Formula, System, Functional, Remark, Br–Si bond length [angstrom], Distance from adsorbate Br to the bonded surface Ir atom [angstrom], Vertical distance above the highest heavy atom of the adsorbate-free surface [angstrom]
"O-covered Ir(111) (0.25 ML, fcc sites, 2×2)", "Br atom (in Br2Si; bonded to Si, and to Ir of the surface) of reacted SiBr4 (split into Br2Si (on Ir and O) and 2 × Br (on Ir)), coverage 0.98 per nm²", r2SCAN+rVV10, other products may be lower, 2.36, 2.57, 1.4